- NO2 on hydroxylated α-Al2O3(0001) with 15.3 bridging OH per nm², intact molecule, surface coverage 0.73 nm^-2: ωB97M-V//r2SCAN+rVV10 (remark: not checked against measurements) ΔE_ads (negative means binding) -0.31 eV
- dissociative electron attachment to gas-phase SiFBrI2 yielding SiFBrI⁻ + I: B2GP-PLYP-D3(BJ)//ωB97X-D3(BJ) (remark: not checked against measurements) thermodynamic threshold energy at 0 K 0.06 eV
- HfO2:Sb (Pca2₁, 18.8% cation-site substitution, 4.69% of O sites vacant for charge balance), zero stress, one Hf26Sb6O61 SQS supercell, best unconstrained minimum-energy path found for switching 32 f.u.: r2SCAN+rVV10 (remark: not checked against measurements) polarisation switching barrier 48.9 meV per formula unit
- C + Tl system (two neutral atoms in free space), lowest-energy electronic solution found, vs. two non-interacting atoms: scalar-relativistic Hartree-Fock (remark: not checked against measurements) E_int at R = 0.5 Å 794.4 eV, E_int at R = 0.6 Å 448.3 eV, E_int at R = 0.7 Å 259.8 eV
- amorphous Si3N4 with surface densities of 4.3 NH2 and 4.3 NH per nm², reaction [C5H7O2]* + TiCl4 → Cl* + [C5H7O2]TiCl3 at a full inhibitor layer of acetylacetone (enol) (bound by Hacac + NH2* → C5H7O2* + NH3; 3.4 per nm²), less one molecule per cell,, in-plane cell area 1.16 nm², pressure of the gas 10 Pa: transition-state theory on rev-vdW-DF2//r2SCAN+rVV10 (remark: not checked against measurements; its edge-sharing tetrahedra may be unusually reactive; one patch of a glass that a learned potential made; the slab has a lower form; with estimated vibrations) log10 of the net turnover frequency in s⁻¹ at 150 °C, neglecting competing reactions -21.5, log10 of the net turnover frequency in s⁻¹ at 250 °C, neglecting competing reactions -17.7, log10 of the net turnover frequency in s⁻¹ at 350 °C, neglecting competing reactions -15.0
- reaction Rh(cod)(Cp)* + O* → Rh(cyclo[CCHCHCHCH])(cod)* + OH* on Rh(211), cod: 1,5-cyclooctadiene: r2SCAN+rVV10//rev-vdW-DF2 (remark: this method puts whole depositions too far uphill; the slab's lower magnetic state isn't used) energy of reaction with all species adsorbed separately -1.35 eV
- gas-phase reaction Ta(NMe2)5 + HF → TaF(NMe2)4 + HNMe2: PBE0-D3(BJ) (remark: not checked against measurements) ΔH_rxn at 298 K -108.2 kJ/mol, reaction entropy at 298 K and 1 bar 51 J/(mol K)
- a-Ga-Zn-O (cation ratio Ga:Zn = 1:5), O atom (bonded to 4 Zn; 2.95 Å from the defect) at an O vacancy holding one H (charge -1; as H on metal; the missing O was bonded to 4 Zn; nearest metals Zn at 1.4 Å, Zn at 1.6 Å, Zn at 1.8 Å, Zn at 2.2 Å and Zn at 3.6 Å): LAK on r2SCAN geometries (remark: such values missed their lab check; a learned potential made the glass; metals trap two of the electrons, and in HSE06 such forms are almost never as stable as charge +1) C_Q (e²qQ/h) of ¹⁷O -1.74 MHz
- (111) face of bare gold, ordered monolayer of the thiol C4H10S (R-SH → RS* + ½ H2, R = butyl), coverage 4.58 molecules nm⁻², 1 per surface cell: optB88-vdW on rev-vdW-DF2 geometries (remark: not checked against measurements; noisy by about 0.05 eV; without the herringbone reconstruction) work function Φ of the uncoated substrate 5.46 eV
- the gas-phase reaction SiI3N(C(CH3)(NCH3))(CH3) → SiIN(C(CH3)(NCH3))(CH3) + I2: rev-vdW-DF2//PBE0-D3(BJ) (remark: not checked against measurements) ΔrH(298 K) 215.7 kJ/mol
- amorphous silicon nitride with excess silicon and 13 at.% incorporated H (SiN:H, simulated as Si52N56H16), reaction Si-H + H2O → Si-OH + H2 of one molecule with one Si-H bond, at one 1.49 Å bond picked for a low transition state, with the attacked Si bonded to 1 H, 2 N and 1 Si, and the leaving H to 1 Si: r2SCAN+rVV10 (remark: barely checked against measurements; the glass is a bond-switching model; probably about 0.2 eV too low, to judge by coupled cluster on molecules) ΔE‡ (relative to the separated gas molecule and glass) 0.64 eV, energy barrier relative to the most stable pre-reaction complex at the bond 0.67 eV
- gaseous In(CH3)3: rev-vdW-DF2//r2SCAN+rVV10 (remark: only r2SCAN+rVV10 has a lab check's verdict) dimerisation energy per dimer, negative if bound -0.30 eV
- ZnInGaO4 in R3m, As-for-Ga substitution, ordered structure, neutral defects, concentration 1 × 10²⁰ cm⁻³, directionally averaged: PBEsol (partly with r2SCAN force constants) + T-matrix and Boltzmann transport (remark: the same calculation in r2SCAN missed its lab check; the real, disordered material conducts heat much less well) thermal conductivity (lattice part, 200 K) 26.9 W/m·K, thermal conductivity (lattice part, 400 K) 12.8 W/m·K, thermal conductivity (lattice part, 600 K) 8.47 W/m·K
- clean (100) surface of MgO, surface Mg atom (bonded to 5 O; 2.2 Å below the adsorbate-free surface's top heavy atom) beside intact adsorbed SiH2Cl2, at a coverage of 0.71/nm²: r2SCAN+rVV10 (remark: a bond of the surface opens) d_min(Mg–O) 2.03 Å, Mg-O bond length (max) 2.07 Å
- reaction Ta(N(CH3)2)2(NH3)* → Ta(HN(CH3)2)(N(CH3)2)(NH2)* on N-terminated ε-TaN(10-11): rev-vdW-DF2 N-H bond length in the transition state (breaking bond) 1.32 Å, N–H distance in the transition state, forming bond 1.30 Å, magnitude of the imaginary frequency at the transition state in the rigid-slab approximation 1266 1/cm, net Bader charge of the adsorbate at the transition state 0.66 e, zero-point vibrational energy correction to the forward reaction barrier -0.13 eV
- LuRh2 Laves phase, DFT-r2SCAN optimised crystal structure: LAK + Boltzmann transport with a constant mean free path (remark: the same calculation in r2SCAN missed its lab check) apparent carrier conc. n_Hall at 295 K (from magnitude of avg. RH) 4.01 ×10²² cm⁻³, Hall mobility at 295 K divided by the mean free path in nm 1.04 cm²/(V s)
- hydrogen interstitial (H_i) in amorphous Ga-Zn oxide with Ga:Zn = 5:1, number of atoms: 174, sample index: 3: HSE06 + transition-state theory with r2SCAN prefactors (remark: a learned potential made the glass; the activation energy is too high, to judge by measurements) lg(D / cm² s⁻¹) at 100 °C, Fermi level at EC, with trapping at charge -1 -19.9, lg(D / cm² s⁻¹) at 200 °C, Fermi level at EC, with trapping at charge -1 -15.8, lg(D / cm² s⁻¹) at 300 °C, Fermi level at EC, with trapping at charge -1 -13.2, lg(D / cm² s⁻¹) at 400 °C, Fermi level at EC, with trapping at charge -1 -11.4
- otherwise H-passivated Si(001)-(2×1) surface, band of the Si-H stretch of SiH bonded to Cl and two Si (one mode per cell) at the reacting site before the step Cl* + H* → HCl(g) (with both atoms from the first of two neighbouring top atoms that aren't dimerised (SiH-Cl and SiH-H); each site atom also has an outer H), 2.4 nm² surface cell: DFT (PBEsol) (remark: not checked against measurements; rough, from few k-points) integrated IR absorption intensity per cell, summed over both in-plane polarisations 290 km/mol
- C2H6O2 binding to [In(H2O)6]³⁺ in water (giving [In(C2H6O2)(H2O)5]³⁺ + H2O), ligand, in any protonation state: ethylene glycol: PBE0-D3(BJ)/SMD//B3LYP-D4 with 12 explicit outer waters (remark: the same calculation in ωB97M-V/SMD missed its lab check; the method's mean absolute error on like measurements is 2.2 log units; a species may have a lower form) log₁₀ K_bind (25 °C) -0.9
- amorphous WO3 with 4.1 OH per nm² (a model of tungsten's native oxide), methoxo(methyl)bis(methylcyclopentadienyl)hafnium adsorbed, 1.46 nm² cell: transition-state theory on HSE06-D3(BJ)//r2SCAN+rVV10 (remark: not checked against measurements; one patch of a glass that a learned potential made) Arrhenius activation energy for molecular desorption (250 °C) 1.33 eV, base-10 logarithm of the rate constant for desorption of the intact molecule in s⁻¹ at 150 °C 5.3, base-10 logarithm of the rate constant for desorption of the intact molecule in s⁻¹ at 250 °C 8.4, base-10 logarithm of the rate constant for desorption of the intact molecule in s⁻¹ at 350 °C 10.4, base-10 logarithm of the rate constant for desorption of the intact molecule in s⁻¹ at 450 °C 11.9
- NiAl in Pm-3m, chromium on a nickel site at an antiphase domain boundary lying on (112), rigid-body shift (1/2)[11-1]: r2SCAN meta-GGA μ(Cr) at the nearest site to the fault plane 3.12 Bohr magnetons, m_Cr away from the fault (bulk-like site) 2.91 Bohr magnetons
- oxygen vacancy in amorphous gallium–zinc oxide (Ga:Zn atomic ratio 1:2), simulation cell of 156 atoms, sample ID 4, Fermi level at the conduction band bottom, energies vs. ½O2: HSE06 hybrid DFT (remark: a learned potential made the glass; not checked against measurements) E_f at the most stable site (q = +2) 2.94 eV, E_f at the most stable site (q = 0) 2.85 eV
- free-standing (110) slab of tetragonal (P42/nmc) Hf0.5Zr0.5O2 with 6 cation layers, Miller indices referred to a 3.6 × 3.6 × 5.2 Å cell, alternating Hf and Zr planes, 1 O each replaced by 2 Cl per surface per 26 Å² cell: r2SCAN+rVV10 (remark: not checked against measurements) parent bulk phase energy with the monoclinic (P21/c) bulk set to zero 94.9 meV per cation
- aqueous cleavage of the Si-Si bond of SiH3-SiH3 (a cluster model of silicon) by water (helped by NH3), 3 added explicit waters, c(etchant) = 1 mol/L, along the associative path: ωB97M-V/SMD//B3LYP-D4 (remark: this method missed its lab check) Gibbs energy of activation at 25 °C taken as the largest increase from the reactants or any preceding minimum 80.1 kJ/mol, log₁₀(k_TST/s⁻¹) per bond (25 °C, [etchant] = 1 M) -1.2, per-bond log_10(k_TST/L mol⁻¹ s⁻¹) at 25 °C in the dilute limit -1.2